Simulation summary

A freestanding (0001) thin film (t = 1.3 nm) of tantalum mononitride (P-6m2) (9 atomic layers, both faces Ta-terminated, with 6.7 F atoms/nm² adsorbed in an ordered layer on the top face, 300 K, current along [1-100]) was studied in PBEsol on rescaled r2SCAN geometries (remark: not checked against measurements; a slightly lower magnetic state may exist), where its ballistic conductance per width equals 5.35 G₀/nm, its ballistic conductance per cross-sectional area equals 0.321 ×10¹⁵ S/m², its ratio to the bulk's ballistic conductance per area equals 6.92 and its ratio to the bulk's conductivity (at the same constant relaxation time) equals 6.22.
the aqueous equilibrium [Ce(C3H2O4)(H2O)8]⁺ + C3H2O4²⁻ ⇌ [Ce(C3H2O4)2(H2O)4]⁻ + 4 H2O (ligand, in any protonation state: malonate) was studied in ωB97M-V/C-PCM//B3LYP-D4 with no outer waters (remark: the same calculation in ωB97M-V/SMD missed its lab check), where its log10 of the binding constant at 25 °C equals 18.5.
Within ωB97M-V with measured sublimation enthalpies, the reaction Pt(CH3)3Cp(g) + 73/8 O2(g) → Pt(s) + 8 CO2(g) + 19/4 H2(g) + 9/4 H2O(g) (remark: this method missed its lab check) is found to have a reaction enthalpy at 298 K of -39.97 eV.
The bound S–vacancy pair, with the vacancy on the Al site, in purple gold (Fm-3m) (S next to 4 Au and 6 Al) was studied in r2SCAN (remark: not checked against measurements; the lowest interstitial has a host atom off its site, which may take a high barrier to reach; in the undisturbed crystal it would dissolve less, bind to vacancies more strongly and perhaps move faster), where its binding energy of interstitial S to the vacancy (positive if they attract, without zero-point energy) equals 1.97 eV and its binding energy of interstitial S to the vacancy (positive if they attract, with zero-point energy) equals 1.98 eV.
Within HSE06 on r2SCAN geometries, an O atom (bonded to 1 In and 2 Ga; 2.74 Å from the defect) at an O vacancy holding one H (charge -1; as H on metal; the missing O was bonded to 1 In, 1 Ga and 1 Zn; nearest metals Ga at 1.8 Å, Zn at 2.1 Å, In at 2.6 Å, Zn at 3.0 Å and Ga at 3.2 Å) in amorphous mixed oxide of indium, gallium and zinc in the atomic proportions 1:2:1 (remark: such values missed their lab check; a learned potential made the glass; it may ionize in a larger cell; metals trap two of the electrons, and in HSE06 such forms are almost never as stable as charge +1) is found to have a quadrupole coupling C_Q of ¹⁷O of 6.35 MHz.
Within rev-vdW-DF2//r2SCAN+rVV10, the reaction Al(CH3)2* → AlCH3* + CH3* (decomposition of an adsorbed fragment; the group's CH3 moves to a surface Ga atom that is bonded to its site, and its Al atom bonds to a surface P atom that is two bonds from its site) at two bonded surface atoms (Ga-CH3 and P-Al(CH3)2) on otherwise clean GaP(110) (1.25 nm² cell) (remark: not checked against measurements; the initial surface has a lower form; the surface rearranged as it relaxed) is found to have a reaction energy of 0.06 eV.
the gas-phase reaction CoCp(CO)2 + SiF(OSiH3)3 → CoF(CO)2 + Si(OSiH3)3(cyclo[CHCHCHCHCH]) (second reactant: a molecular model of a fluoride; surface modeled: silica) was studied in ωB97X-D3(BJ), where its reaction entropy at 298 K and 1 bar equals 30.4 J/(mol K) and its zero-point contribution to the reaction enthalpy equals -10.6 kJ/mol.
Within harmonic transition-state theory on optB88-vdW//rev-vdW-DF2, the reaction Co(iPr-dad)2* → Co(CH3CH(CH3)NCHCNCH(CH3)CH3)(iPr-dad)* + H* on Co/Si-terminated CoSi(100) precovered with 0.6 iPr-dad per nm² (1.56 nm² cell, iPr-dad: 1,4-diisopropyl-1,4-diazabutadiene) (remark: the same calculation in rev-vdW-DF2 missed its lab check on clean surfaces' barriers; may be too fast, as any rise to the separated fragments isn't counted) is found to have a log10 of the forward rate constant in s⁻¹ (200 °C) of 7.7, a log10 of the forward rate constant in s⁻¹ (300 °C) of 8.7 and a log10 of the forward rate constant in s⁻¹ (400 °C) of 9.4.
polar orthorhombic (Pca21) ZrO2 with Y on 6.25% of the cation sites and V on 6.25% of the cation sites (stress-free, one quasi-random Zr28Y2V2O64 cell, uniform polarization reversal with the polar and spacer layers swapping roles) was studied in r2SCAN+rVV10 (remark: not checked against measurements; the path passes a structure below both polar states), where its switching barrier equals 10.9 meV per formula unit.
Scandium incorporated on the lanthanum sublattice in hexagonal lanthanum(III) oxide (P-3m1) (net spin 1 μB at charge +1 and 0 μB at charge 0) was studied in DD-r2SCAN (remark: the host also self-traps holes; from an extrapolated curve; such barriers missed their lab check, and real ones can be far lower), where its classical capture barrier from the configuration-coordinate curves (hole capture at charge 0) equals 0.00 eV.
An O atom (neighbours Zn at 1.95 Å (which has 4 O), Ga at 2.07 Å (5 O), In at 2.21 Å (6 O), In at 2.29 Å (6 O); 3.53 Å from the defect) at an O vacancy holding one H (charge +1; as H on metal; the missing O was bonded to 2 Ga and 1 Zn; nearest metals Ga at 1.7 Å, Zn at 2.1 Å, Ga at 2.8 Å, Zn at 2.9 Å and In at 3.4 Å) in amorphous mixed oxide of indium, gallium and zinc in the atomic proportions 2:1:2 was studied in r2SCAN ΔSCF (remark: not checked against measurements; a learned potential made the glass; includes a lasting rearrangement of the glass; without the cell's charged background, about 0.2 eV higher per unit of positive charge), where its core-level O 1s binding-energy shift (relative to its element's mean in the defect-free film) equals 0.13 eV.
Silver at an interstitial site in ordered Ga0.875Al0.125As (F-43m) (an ordered alloy) was studied in r2SCAN with HSE06 band edges + a hydrogenic model with r2SCAN's band mass (remark: a lower state may be missing; spin-orbit coupling matters here, and is left out; less sure for a partly filled d or f shell), where its transition level above valence band (+1/0) equals 1.48 eV and its transition level below conduction band (+1/0) equals 0.01 eV.